| crystal | space group | system | functional | result |
|---|---|---|---|---|
| copper titanium oxide (CuTiO₃) | Pnma, orthorhombic | - | r2SCAN meta-GGA | net moment 0.20 μB per atom |
| Sc2V3Cu | R-3m | - | DFT (PBEsol) | volume 15.7 Å³ per atom |
| chromium bismuth telluride (CrBi₄Te₇) | C2/m, monoclinic | +1.6% biaxial strain in the (010) plane, other dimensions held | PBEsol+DMFT | calculated band gap 0.00 eV |
| Zr3SiN | Cmcm | - | DFT (PBEsol) | energy of formation -1.31 eV per atom |